Computed values

crystal	space group	system	theory	remark	result
rhodium silicide	Pnma, No. 62	freestanding 0.47-nm-diameter nanowire oriented along the [010] direction, 4 atoms/cell, cell formula Rh2Si2, 300 K, I ∥ wire axis	PBEsol + non-self-consistent spin-orbit coupling on rescaled r2SCAN geometries	not checked against measurements; very sensitive to the Fermi level	G_ball 1.88 G₀; Sharvin conductance per unit cross section GSh/A 0.831 ×10¹⁵ S/m²; (G_bal/A)/(G_bal/A)_bulk 2.22; fraction of bulk conductivity at the same constant scattering time 2.34
tungsten disilicide	I4/mmm, No. 139	freestanding 0.77-nm-diameter nanowire oriented along the [001] direction, 27 atoms/cell, cell formula W9Si18, 300 K, I ∥ wire axis	PBEsol on rescaled r2SCAN geometries	not checked against measurements; the k-mesh may miscount a channel; run without spin, though it may be magnetic	G_ball 8.40 G₀; Sharvin conductance per unit cross section GSh/A 1.40 ×10¹⁵ S/m²; (G_bal/A)/(G_bal/A)_bulk 9.31; fraction of bulk conductivity at the same constant scattering time 5.92
ruthenium	P63/mmc, No. 194	freestanding 1.21-nm-diameter nanowire oriented along the [2-1-10] direction, 23-atom repeat unit, axial transport at 300 K	RPBE on rescaled r2SCAN geometries	not checked against measurements; functionals differ widely on its moments; its moments gain little, and may vanish with more k-points	ballistic conductance at -0.2 eV relative to the Fermi level 19.6 G₀; ballistic conductance at -0.1 eV relative to the Fermi level 19.5 G₀; ballistic conductance at +0.1 eV relative to the Fermi level 22.0 G₀; ballistic conductance at +0.2 eV relative to the Fermi level 23.1 G₀
tantalum phosphide	I41md, No. 109	freestanding 1.2-nm-diameter nanowire oriented along the [100] direction, 24 atoms/cell, cell formula Ta12P12, 300 K, I ∥ wire axis	r²SCAN	not checked against measurements; magnetic here, unlike the bulk, perhaps spuriously; functionals differ widely on its moments; not relaxed again in its lowest spin state; another spin state competes; the k-mesh may miscount a channel	ballistic conductance at -0.2 eV relative to the Fermi level 3.20 G₀; ballistic conductance at -0.1 eV relative to the Fermi level 4.25 G₀; ballistic conductance at +0.1 eV relative to the Fermi level 4.58 G₀; ballistic conductance at +0.2 eV relative to the Fermi level 4.97 G₀
aluminum	Fm-3m, No. 225	freestanding 1-nm-diameter nanowire oriented along the [110] direction, 14-atom repeat unit, axial transport at 300 K	PBEsol on rescaled r2SCAN geometries	not checked against measurements	G_ball 16.9 G₀; Sharvin conductance per unit cross section GSh/A 1.64 ×10¹⁵ S/m²; (G_bal/A)/(G_bal/A)_bulk 1.13; fraction of bulk conductivity at the same constant scattering time 0.961
silver	Fm-3m, No. 225	freestanding 1.06-nm-diameter nanowire oriented along the [100] direction, 21-atom repeat unit, axial transport at 300 K	RPBE on rescaled r2SCAN geometries	not checked against measurements	ballistic conductance at -0.2 eV relative to the Fermi level 8.92 G₀; ballistic conductance at -0.1 eV relative to the Fermi level 9.88 G₀; ballistic conductance at +0.1 eV relative to the Fermi level 7.82 G₀; ballistic conductance at +0.2 eV relative to the Fermi level 7.26 G₀
cobalt monosilicide	P213, No. 198	freestanding 0.81-nm-diameter nanowire oriented along the [110] direction, 30 atoms/cell, cell formula Co15Si15, 300 K, I ∥ wire axis	RPBE on rescaled r2SCAN geometries	not checked against measurements	ballistic conductance at -0.2 eV relative to the Fermi level 1.80 G₀; ballistic conductance at -0.1 eV relative to the Fermi level 0.867 G₀; ballistic conductance at +0.1 eV relative to the Fermi level 1.62 G₀; ballistic conductance at +0.2 eV relative to the Fermi level 1.62 G₀
tantalum nitride	P-6m2, No. 187	freestanding 0.87-nm-diameter nanowire oriented along the [0001] direction, 16 atoms/cell, cell formula Ta8N8, 300 K, I ∥ wire axis	RPBE on rescaled r2SCAN geometries	not checked against measurements	G_ball 4.36 G₀; Sharvin conductance per unit cross section GSh/A 0.556 ×10¹⁵ S/m²; (G_bal/A)/(G_bal/A)_bulk 19.9; fraction of bulk conductivity at the same constant scattering time 29.9; majority-spin ballistic conductance fraction G_maj/(G_maj + G_min) 41 %